DFT results

At the r²SCAN with HSE06's shift level, amorphous As₁₃Te₈₇ shows a calculated Tauc gap of 0.731 eV.